{"compound": "perovskite BaTiO3 with 1 Al for Ti and 1 Ta for Ti in 8 formula units", "system": "lowest arrangement found, stress-free, space group Cm, pseudocubic axes a ≤ b ≤ c", "method": "r²SCAN+rVV10", "remark": "not checked against measurements; the cell is polar, so this may be a frozen ferroelectric's response; includes local shifts around the defects", "formal-charge ionic polarization [μC/cm²]": 14.2}
{"compound": "perovskite (SrTiO3)_4 cell with La occupying 1 and Na occupying 1 of the Sr positions", "system": "lowest arrangement found, stress-free, space group P1, pseudocubic axes a ≤ b ≤ c", "method": "r²SCAN+rVV10", "remark": "not checked against measurements; functionals disagree on how polar it is; the soft mode is very sensitive to the pseudopotentials; the cell is polar, so this may be a frozen ferroelectric's response; its symmetry isn't settled; omits the quantum motion that keeps real SrTiO3 non-polar; includes local shifts around the defects", "formal-charge ionic polarization [μC/cm²]": 5.7}
{"compound": "4-formula-unit perovskite SrTiO3 cell containing 2 La in place of Sr and 1 vacant Sr site", "system": "lowest arrangement found, stress-free, space group Amm2, pseudocubic axes a ≤ b ≤ c", "method": "DFT-LDA", "remark": "not checked against measurements; the cell is polar, so this may be a frozen ferroelectric's response; omits the quantum motion that keeps real SrTiO3 non-polar; includes local shifts around the defects", "formal-charge ionic polarization [μC/cm²]": 7.0}
{"compound": "rutile TiO2", "system": "(100) film strained 50% of the way to the lattice of IrO2, space group P42nm, the ideal rutile cell's axes", "method": "DFT-LDA", "remark": "not checked against measurements; functionals give different space groups; the cell is polar, so this may be a frozen ferroelectric's response; undoped rutile TiO2 comes out much too soft", "formal-charge ionic polarization [μC/cm²]": 21.5}
{"compound": "rutile TiO2", "system": "(100) film at +2% biaxial strain, space group Pnn2, the ideal rutile cell's axes", "method": "r²SCAN+rVV10", "remark": "not checked against measurements; functionals disagree on how polar it is; the cell is polar, so this may be a frozen ferroelectric's response; undoped rutile TiO2 comes out much too soft", "formal-charge ionic polarization [μC/cm²]": 15.7}
{"compound": "perovskite (SrTiO3)_4 cell with Mg occupying 1 and Nb occupying 2 of the Ti positions", "system": "lowest arrangement found, stress-free, space group P1, pseudocubic axes a ≤ b ≤ c", "method": "DFT-LDA", "remark": "not checked against measurements; functionals disagree on how polar it is; the cell is polar, so this may be a frozen ferroelectric's response; omits the quantum motion that keeps real SrTiO3 non-polar; includes local shifts around the defects", "formal-charge ionic polarization [μC/cm²]": 4.0}
{"compound": "rutile-structured TiO2", "system": "(100) film strained 25% of the way to the lattice of SnO2, space group Pnn2, the ideal rutile cell's axes", "method": "DFT-LDA", "remark": "not checked against measurements; functionals disagree on how polar it is; the cell is polar, so this may be a frozen ferroelectric's response; undoped rutile TiO2 comes out much too soft", "formal-charge ionic polarization [μC/cm²]": 10.5}
{"compound": "anatase TiO2 with 1 Ca for Ti and 1 O vacancy in 16 formula units", "system": "lowest arrangement found, stress-free, space group Pm, the ideal anatase cell's axes a ≤ b", "method": "DFT-LDA", "remark": "not checked against measurements; functionals give different space groups; the cell is polar, so this may be a frozen ferroelectric's response; includes local shifts around the defects", "formal-charge ionic polarization [μC/cm²]": 1.0}
{"compound": "Zr-substituted perovskite SrTiO3 (1 Zr on Ti sites per 4 formula units)", "system": "(110) film at -2% biaxial strain, space group P1, pseudocubic axes a ≤ b", "method": "r²SCAN+rVV10", "remark": "not checked against measurements; for one orientation of the dopants; the cell is polar, so this may be a frozen ferroelectric's response; omits the quantum motion that keeps real SrTiO3 non-polar; includes local shifts around the defects", "formal-charge ionic polarization [μC/cm²]": 9.4}
{"compound": "Hf-doped rutile TiO2 (1 Hf replacing Ti in 8 formula units)", "system": "(001) film at +2% biaxial strain, space group C2, the ideal rutile cell's axes a ≤ b", "method": "r²SCAN+rVV10", "remark": "not checked against measurements; functionals disagree on how polar it is; the cell is polar, so this may be a frozen ferroelectric's response; undoped rutile TiO2 comes out much too soft; includes local shifts around the defects", "formal-charge ionic polarization [μC/cm²]": 5.8}
{"compound": "Ca-substituted perovskite SrTiO3 (4 Ca on Sr sites per 8 formula units)", "system": "one quasi-random cell, (001) film clamped to the lattice of SrVO3, space group Pm, pseudocubic axes a ≤ b", "method": "r²SCAN+rVV10", "remark": "not checked against measurements; the perovskite cell's tilts and polarity may come from its cation order; for one orientation of the dopants; the cell is polar, so this may be a frozen ferroelectric's response; omits the quantum motion that keeps real SrTiO3 non-polar; includes local shifts around the defects", "formal-charge ionic polarization [μC/cm²]": 18.0}
{"compound": "perovskite SrTiO3 with 3 Ca for Sr in 8 formula units", "system": "one quasi-random cell, stress-free, space group Pm, pseudocubic axes a ≤ b ≤ c", "method": "r²SCAN+rVV10", "remark": "not checked against measurements; the perovskite cell's tilts and polarity may come from its cation order; the cell is polar, so this may be a frozen ferroelectric's response; omits the quantum motion that keeps real SrTiO3 non-polar; includes local shifts around the defects", "formal-charge ionic polarization [μC/cm²]": 14.4}
{"compound": "Hf-substituted perovskite SrTiO3 (1 Hf on Ti sites per 4 formula units)", "system": "(001) film clamped to the lattice of SrMoO3, space group P1, pseudocubic axes a ≤ b", "method": "DFT (PBEsol)", "remark": "not checked against measurements; for one orientation of the dopants; the cell is polar, so this may be a frozen ferroelectric's response; omits the quantum motion that keeps real SrTiO3 non-polar; includes local shifts around the defects", "formal-charge ionic polarization [μC/cm²]": 16.0}
{"compound": "TiO2 in the rutile structure with Nd on 2 of the Ti sites and 1 O site left vacant in 16 formula units", "system": "lowest arrangement found, stress-free, space group P1, the ideal rutile cell's axes a ≤ b", "method": "DFT-LDA", "remark": "not checked against measurements; the rutile cell is partly reconstructed; the rutile cell can't hold a distortion that may lower it; the cell is polar, so this may be a frozen ferroelectric's response; undoped rutile TiO2 comes out much too soft; includes local shifts around the defects", "formal-charge ionic polarization [μC/cm²]": 9.9}
{"compound": "TiO2 in the rutile structure with Ga on 2 of the Ti sites and 1 O site left vacant in 8 formula units", "system": "lowest arrangement found, (110) film at -2% biaxial strain, space group Cm, the ideal rutile cell's axes a ≤ b", "method": "DFT (PBEsol)", "remark": "not checked against measurements; for one orientation of the dopants; the cell is polar, so this may be a frozen ferroelectric's response; undoped rutile TiO2 comes out much too soft; includes local shifts around the defects", "formal-charge ionic polarization [μC/cm²]": 14.1}
{"compound": "perovskite CaTiO3 with 1 Y for Ti and 1 interstitial H in 8 formula units", "system": "lowest arrangement found, stress-free, space group P1, pseudocubic axes a ≤ b ≤ c", "method": "r²SCAN+rVV10", "remark": "not checked against measurements; the cell is polar, so this may be a frozen ferroelectric's response; includes local shifts around the defects", "formal-charge ionic polarization [μC/cm²]": 12.5}
{"compound": "TiO2 in the rutile structure with Al on 2 of the Ti sites and 1 O site left vacant in 16 formula units", "system": "lowest arrangement found, (110) film strained 50% of the way to the lattice of IrO2, space group Cm, the ideal rutile cell's axes a ≤ b", "method": "r²SCAN+rVV10", "remark": "not checked against measurements; the rutile cell can't hold a distortion that may lower it; for one orientation of the dopants; the cell is polar, so this may be a frozen ferroelectric's response; undoped rutile TiO2 comes out much too soft; includes local shifts around the defects", "formal-charge ionic polarization [μC/cm²]": 16.6}
{"compound": "calcium- and tantalum-doped TiO2 anatase (1 Ca and 2 Ta in place of titanium in 8 formula units)", "system": "lowest arrangement found, stress-free, space group P1, the ideal anatase cell's axes a ≤ b", "method": "DFT (PBEsol)", "remark": "not checked against measurements; the cell is polar, so this may be a frozen ferroelectric's response; includes local shifts around the defects", "formal-charge ionic polarization [μC/cm²]": 9.7}
{"compound": "perovskite-phase SrTiO3 with 2 scandium substituted for titanium and 1 oxygen vacancy for every 8 formula units", "system": "lowest arrangement found, stress-free, space group Pm, pseudocubic axes a ≤ b ≤ c", "method": "DFT-LDA", "remark": "not checked against measurements; the cell is polar, so this may be a frozen ferroelectric's response; its symmetry isn't settled; omits the quantum motion that keeps real SrTiO3 non-polar; includes local shifts around the defects", "formal-charge ionic polarization [μC/cm²]": 5.1}
{"compound": "KNbO3 perovskite", "system": "(001) film at -2% biaxial strain, space group P4mm, pseudocubic axes a ≤ b", "method": "DFT (PBEsol)", "remark": "not checked against measurements; the cell is polar, so this may be a frozen ferroelectric's response", "formal-charge ionic polarization [μC/cm²]": 29.5}
{"compound": "anatase TiO2 with 1 La for Ti and 1 interstitial H in 8 formula units", "system": "lowest arrangement found, stress-free, space group P1, the ideal anatase cell's axes a ≤ b", "method": "DFT-LDA", "remark": "not checked against measurements; the cell is polar, so this may be a frozen ferroelectric's response; includes local shifts around the defects", "formal-charge ionic polarization [μC/cm²]": 7.5}
{"compound": "rutile TiO2 with 2 Pb for Ti and 2 O vacancies in 8 formula units", "system": "lowest arrangement found, stress-free, space group Cm, the ideal rutile cell's axes a ≤ b", "method": "r²SCAN+rVV10", "remark": "not checked against measurements; the rutile cell is probably only metastable; the rutile cell is partly reconstructed; the cell is polar, so this may be a frozen ferroelectric's response; undoped rutile TiO2 comes out much too soft; includes local shifts around the defects", "formal-charge ionic polarization [μC/cm²]": 39.8}
{"compound": "perovskite SrTiO3 with 1 Y substituting for Ti and 1 H interstitial per 4 formula units", "system": "lowest arrangement found, stress-free, space group P1, pseudocubic axes a ≤ b ≤ c", "method": "r²SCAN+rVV10", "remark": "not checked against measurements; the cell is polar, so this may be a frozen ferroelectric's response; omits the quantum motion that keeps real SrTiO3 non-polar; includes local shifts around the defects", "formal-charge ionic polarization [μC/cm²]": 15.4}
{"compound": "perovskite SrTiO3 with 1 Ga for Ti and 1 Nb for Ti in 4 formula units", "system": "lowest arrangement found, stress-free, space group P4, pseudocubic axes a ≤ b ≤ c", "method": "DFT (PBEsol)", "remark": "not checked against measurements; functionals disagree on whether it's polar; the cell is polar, so this may be a frozen ferroelectric's response; omits the quantum motion that keeps real SrTiO3 non-polar; includes local shifts around the defects", "formal-charge ionic polarization [μC/cm²]": 4.8}
{"compound": "Ba-substituted perovskite SrTiO3 (3 Ba on Sr sites per 4 formula units)", "system": "lowest arrangement found, (001) film at -1% biaxial strain, space group P4mm, pseudocubic axes a ≤ b", "method": "DFT-LDA", "remark": "not checked against measurements; functionals give different space groups; for one orientation of the dopants; the cell is polar, so this may be a frozen ferroelectric's response; omits the quantum motion that keeps real SrTiO3 non-polar; includes local shifts around the defects", "formal-charge ionic polarization [μC/cm²]": 16.7}
{"compound": "rutile-type TiO2 with 1 Zn and 1 W substituted on the Ti sublattice per 8-formula-unit cell", "system": "lowest arrangement found, stress-free, space group P1, the ideal rutile cell's axes a ≤ b", "method": "DFT (PBEsol)", "remark": "not checked against measurements; functionals give different space groups; the cell is polar, so this may be a frozen ferroelectric's response; undoped rutile TiO2 comes out much too soft; includes local shifts around the defects", "formal-charge ionic polarization [μC/cm²]": 9.7}
{"compound": "TiO2 in the rutile structure with Mg on 1 of the Ti sites and 1 O site left vacant in 8 formula units", "system": "lowest arrangement found, (101) film clamped to the lattice of IrO2, space group P1, the ideal rutile cell's axes", "method": "DFT-LDA", "remark": "not checked against measurements; for one orientation of the dopants; the cell is polar, so this may be a frozen ferroelectric's response; undoped rutile TiO2 comes out much too soft; includes local shifts around the defects", "formal-charge ionic polarization [μC/cm²]": 15.2}
{"compound": "a (001) superlattice of perovskite SrTiO3 and CaTiO3", "system": "1 and 1 cation planes in turn, stress-free, space group Pmc21, pseudocubic axes a ≤ b", "method": "r²SCAN+rVV10", "remark": "not checked against measurements; the cell is polar, so this may be a frozen ferroelectric's response; omits the quantum motion that keeps real SrTiO3 non-polar", "formal-charge ionic polarization [μC/cm²]": 15.7}
{"compound": "perovskite BaTiO3 with 2 Al for Ti and 1 O vacancy in 8 formula units", "system": "lowest arrangement found, stress-free, space group P4mm, pseudocubic axes a ≤ b ≤ c", "method": "DFT (PBEsol)", "remark": "not checked against measurements; the cell is polar, so this may be a frozen ferroelectric's response; includes local shifts around the defects", "formal-charge ionic polarization [μC/cm²]": 15.7}
{"compound": "rutile TiO2 with 1 In for Ti and 1 interstitial Li in 8 formula units", "system": "lowest arrangement found, stress-free, space group P1, the ideal rutile cell's axes a ≤ b", "method": "DFT (PBEsol)", "remark": "not checked against measurements; functionals disagree on how polar it is; the cell is polar, so this may be a frozen ferroelectric's response; undoped rutile TiO2 comes out much too soft; includes local shifts around the defects", "formal-charge ionic polarization [μC/cm²]": 9.2}
{"compound": "SrTiO3 perovskite", "system": "(110) film at +0.5% biaxial strain, space group Cc, pseudocubic axes a ≤ b", "method": "DFT (PBEsol)", "remark": "not checked against measurements; functionals disagree on how polar it is; the cell is polar, so this may be a frozen ferroelectric's response; omits the quantum motion that keeps real SrTiO3 non-polar", "formal-charge ionic polarization [μC/cm²]": 15.6}
{"compound": "TiO2 in the rutile structure with Al on 2 of the Ti sites and 1 O site left vacant in 16 formula units", "system": "lowest arrangement found, (001) film at +2% biaxial strain, space group Cm, the ideal rutile cell's axes a ≤ b", "method": "DFT (PBEsol)", "remark": "not checked against measurements; the rutile cell can't hold a distortion that may lower it; the cell is polar, so this may be a frozen ferroelectric's response; undoped rutile TiO2 comes out much too soft; includes local shifts around the defects", "formal-charge ionic polarization [μC/cm²]": 10.8}